Calculated properties

| Compound | Case | Theory | Remark | Isotropic ¹⁴N hfcc [MHz] | Dipolar hyperfine coupling T of ¹⁴N (A∥ = A_iso + 2T) [MHz] |
|---|---|---|---|---|---|
| wurtzite aluminum nitride | Au substitutional on Al (Au_Al), charge -1, spin 1/2, about C3v symmetry, nucleus: N with 3 Al at 1.86 Å and 1 Au at 2.15 Å, 2.15 Å from the atom with the most spin | r²SCAN on HSE06 geometries | in a test radical the isotropic part was over 25% off the all-electron value | 28.6 | 15.0 |